crystal & space group & system & theory & remark & result \\
\hline
antipolar orthorhombic (Pbca) Hf0.5Zr0.5O2 & - & clamped to the polar phase's (011) plane at -3% biaxial strain, in its own lowest orientation, one quasi-random Hf16Zr16O64 cell & r2SCAN+rVV10 & - & volume per cation site 32.27 Å³; mean in-plane stress (positive if tensile) -12.5 GPa \\
adsorbate-free Rh(111) & - & band of the antisymmetric C-H stretch of CH3 bonded to Al and Rh (2 modes per cell) at the reacting site before the step Cl* + AlMe2* → AlMe2Cl (earlier: AlMe2Cl monomer dissociates at its bond to Cl), simulation cell of 1.0 nm² & rev-vdW-DF2 & not checked against measurements & infrared intensity (per cell, field normal to the surface) 0.0 km/mol \\
α-cristobalite SiO2(101) surface with 4.9 single silanol groups per nm² & - & band of the antisymmetric C-H stretch of CH3 bonded to C (8 modes per cell) at the reacting site after the step O-SiMe3* + [AlMe2(OiPr)]2 → O-Al2Me3(OiPr)2* + SiMe4 (earlier: SiMe3(NMe2) binds at O-H and loses NMe2 as HNMe2), simulation cell of 1.6 nm² & rev-vdW-DF2 & the product may have lower forms & mean length of the stretching bonds 1.102 Å \\
regular In atom (as a self-trapping site) near the interface of amorphous HfO2 on amorphous In3GaZn2O8 & - & distance to interface 2 = 6.2 Å, in a-In3GaZn2O8, O coordination number 4 & HSE06 & one site in one model; shallow levels aren't counted & stable charge across the gap of amorphous In3GaZn2O8 0.00 e \\
gaseous Cu(NHMe) & - & name: (methylamido)copper & binary-encounter-Bethe (BEB) theory on G0W0 levels//ωB97X-D3(BJ) & not checked against measurements & total electron-impact ionization cross section at 50 eV 9.34 Å²; total electron-impact ionization cross section at 70 eV 10.1 Å²; total electron-impact ionization cross section at 100 eV 10.2 Å²; total electron-impact ionization cross section at 200 eV 8.93 Å²; total electron-impact ionization cross section at 500 eV 5.88 Å²; total electron-impact ionization cross section at 1000 eV 3.78 Å² \\
*SiCl2I2 → *SiCl2I + *I on the Co/Si-terminated CoSi2(110) facet & - & - & harmonic transition-state theory on optB88-vdW//rev-vdW-DF2 & the same calculation in rev-vdW-DF2 missed its lab check on barriers & log10 of the forward rate constant in s⁻¹ (200 °C) 10.4; log10 of the forward rate constant in s⁻¹ (300 °C) 10.9; log10 of the forward rate constant in s⁻¹ (400 °C) 11.2; log10 of the backward rate constant in s⁻¹ (300 °C, per site at unit coverages) -1.6; log10 of the reaction probability per collision from the gas (300 °C) 0.0 \\
amorphous InGaO_x (In/Ga = 1/5) & - & O atom (bonded to 1 In and 2 Ga; 3.40 Å from the defect) at an O vacancy (charge 0; the missing O was bonded to 3 Ga; nearest metals Ga at 1.4 Å, Ga at 1.7 Å, Ga at 2.1 Å, Ga at 3.1 Å and Ga at 3.6 Å) & LAK on r2SCAN geometries & such values missed their lab check; a learned potential made the glass & quadrupole coupling C_Q of ¹⁷O 4.87 MHz \\
amorphous 1:2:1 indium-gallium-zinc oxide & - & Ga atom (bonded to 4 O; 3.65 Å from the defect) at an O vacancy (charge +2; the missing O was bonded to 2 Ga and 1 Zn; nearest metals Ga at 1.9 Å, Zn at 2.3 Å, Ga at 2.6 Å, Zn at 3.2 Å and Zn at 3.2 Å) & LAK on r2SCAN geometries & such values missed their lab check; a learned potential made the glass & quadrupole coupling C_Q of ⁷¹Ga 35.3 MHz \\
β-Ga2O3 & C2/m & Ca on Ga's site next to a vacancy of O, on the Ga site with 4 O neighbours at a mean 1.84 Å and the O site with 3 Ga neighbours at a mean 1.91 Å, net spin 1 μB at charge +2 and 0 μB at charge +1, in a metastable form at charge +1 & HISS & this method missed its lab check & transition level above valence band (+2/+1) 1.12 eV; transition level below conduction band (+2/+1) 4.27 eV \\
4H-SiC & - & silicon-site germanium next to a carbon vacancy defect, hexagonal Si site plus cubic (k) C site, M(q = +1) = 1 μ_B, M(q = 0) = 0 μ_B & DD-r2SCAN & a lower electronic state was found; such barriers missed their lab check, and real ones can be far lower & Marcus capture barrier (electron capture at charge +1) 0.29 eV; classical capture barrier from the configuration-coordinate curves (hole capture at charge 0) 0.76 eV; Marcus capture barrier (hole capture at charge 0) 0.58 eV \\
ZnO & P6_3mc & wurtzite-type, uniaxial deformation normal to (11-20) without Poisson relaxation & r2SCAN & past the first instability in r2SCAN & strain energy (at 21% tensile strain) 268.4 meV/atom; strain energy (at 24% tensile strain) 329.5 meV/atom; strain energy (at 27% tensile strain) 390.2 meV/atom \\
(110)-oriented GaAs with an otherwise clean surface and −3.0% in-plane biaxial strain & - & reaction H* + H* → H2(g) (recombinative desorption) at two bonded surface atoms (Ga-H and As-H), surface supercell of 1.27 nm² & r2SCAN+rVV10 & - & zero-point correction to the activation barrier -0.08 eV; zero-point correction to the reaction energy (to the separated products) -0.12 eV \\
WF6 (g) + 3 CH3CH(CH3)OH (g) = W (s) + 3 CH3C(CH3)O (g) + 6 HF (g) & - & - & ωB97M-V with measured sublimation enthalpies & this method missed its lab check & reaction enthalpy at 298 K 3.62 eV \\
vacancy-compensated Sn-doped ZnO in the layered hexagonal phase, kept flat, with 2.08% Sn and 2.08% vacancies per cation site & - & zero pressure, one Zn46SnO48 SQS & PBEsol & not checked against measurements & energy relative to the wurtzite phase 91.2 meV per formula unit \\
cuprite (Cu2O) & - & copper-site vanadium & DD-RSH-CAM & this charge state isn't settled & distance from the V atom to its nearest neighbour, O (charge +2) 1.85 Å; displacement of the V atom from the lattice site (charge +2) 0.04 Å; distance from the V atom to its nearest neighbour, O (charge +1) 1.86 Å; displacement of the V atom from the lattice site (charge +1) 0.01 Å; distance from the V atom to its nearest neighbour, O (charge 0) 1.92 Å; displacement of the V atom from the lattice site (charge 0) 0.00 Å \\
amorphous GaZnO_x (Ga/Zn = 2/1) & - & O atom (bonded to 2 Ga and 1 Zn; 3.90 Å from the defect) at an O vacancy (charge 0; the missing O was bonded to 2 Ga and 1 Zn; nearest metals Ga at 1.5 Å, Ga at 1.6 Å, Zn at 2.4 Å, Zn at 3.1 Å and Ga at 3.2 Å) & r2SCAN & such values missed their lab check; a learned potential made the glass & quadrupole coupling C_Q of ¹⁷O 5.71 MHz; field-gradient asymmetry η 0.61 \\
one Cd atom on substrate-free monolayer 1H-MoTe2 with an isolated O_Te point defect in the top Te sublayer & - & adatom arriving from the upper side, at its relaxed position, 63-atom periodic layer & HSE06+rVV10 on r2SCAN+rVV10 geometries & - & highest filled level relative to the vacuum (on the atom's side) -5.36 eV; lowest empty level relative to the vacuum (on the atom's side) -3.92 eV \\
amorphous 2:3:1 indium-gallium-zinc oxide & - & Zn atom (bonded to 3 O and 1 H; to 4 O without the defect; 1.66 Å from the defect) at an O vacancy holding one H (charge -1; as H on metal; the missing O was bonded to 1 In, 1 Ga and 2 Zn; nearest metals Zn at 1.8 Å, Zn at 1.9 Å, Ga at 2.1 Å, In at 2.4 Å and In at 3.4 Å) & HSE06 on r2SCAN geometries & such values missed their lab check; a learned potential made the glass; metals trap two of the electrons, and in HSE06 such forms are almost never as stable as charge +1 & quadrupole coupling C_Q of ⁶⁷Zn 19.2 MHz \\
H-passivated InN(0001) & - & reaction Al(CH3)3(g) + H* → Al(CH3)2* + CH4(g) (exchange with a surface group; the molecule's C atom bonds to the surface group's H atom, and the rest of the molecule stays on the surface) at a surface In atom, H coverage of 3/4 monolayer, surface supercell of 1.30 nm² & HSE06-D3(BJ)//r2SCAN+rVV10 & not checked against measurements; a carrier lies partly on the slab's underside; its electronic state is in doubt; the product isn't quite the equation's & reaction energy (from the separated reactants to the adsorbed products, before desorption) -1.80 eV \\
CaF2 & Fm-3m & calcium-site iridium & DD-RSH-CAM & this charge state isn't settled & distance from the Ir atom to its nearest neighbour, F (charge +3) 1.96 Å; displacement of the Ir atom from the lattice site (charge +3) 0.00 Å; distance from the Ir atom to its nearest neighbour, F (charge +2) 1.93 Å; displacement of the Ir atom from the lattice site (charge +2) 0.00 Å; distance from the Ir atom to its nearest neighbour, F (charge +1) 2.00 Å; displacement of the Ir atom from the lattice site (charge +1) 0.00 Å \\
amorphous In-Zn oxide (In:Zn = 1:5) & - & Zn atom (bonded to 5 O at 1.96 to 2.22 Å), defect-free, quenched sample 3 & HSE06 on r2SCAN geometries & such values missed their lab check; a learned potential made the glass & quadrupole coupling C_Q of ⁶⁷Zn -23.2 MHz \\
β-Si3N4(0001) with respective NH2 and NH surface densities of 6.0 and 6.0 nm⁻² & - & reaction N-H* + Zr(MeCp)2Me(OMe) → N-Zr(MeCp)2(OMe)* + CH4 (first ligand exchange), simulation cell of area 1.50 nm² & transition-state theory on r2SCAN+rVV10 & this method missed its lab check on barriers & log10 of the rate constant of crossing the barrier in s⁻¹ (from the adsorbed state, 100 °C) -7.7; log10 of the rate constant of crossing the barrier in s⁻¹ (from the adsorbed state, 200 °C) -3.5; log10 of the rate constant of crossing the barrier in s⁻¹ (from the adsorbed state, 300 °C) -0.7; log10 of the rate constant of crossing the barrier in s⁻¹ (from the adsorbed state, 400 °C) 1.2 \\
an O vacancy in amorphous In-Ti oxide (In:Ti = 5:1) & - & mean over sites & DD-PBE0 + transition-state theory with r2SCAN prefactors & a learned potential made the glass; not checked against measurements; only 9 of 24 sites gave a value; in r2SCAN it would probably ionise first at most sites; a larger cell would probably lower r2SCAN's barrier at most sites & log10 of the lowest-barrier hop's rate per second (charge 0, the vacancy moves, at 100 °C) -6.4; log10 of the lowest-barrier hop's rate per second (charge 0, the vacancy moves, at 250 °C) -0.8; log10 of the lowest-barrier hop's rate per second (charge 0, the vacancy moves, at 400 °C) 2.3 \\
bare Ru(0001) & - & ordered monolayer of the thiol C6HF5S (R-SH → RS* + ½ H2, R = pentafluorophenyl), 3.97 molecules per nm², 2 per cell & optB88-vdW on rev-vdW-DF2 geometries & this kind of calculation missed its lab check; such changes were mostly too negative; noisy by about 0.05 eV & change in work function on coating -0.07 eV \\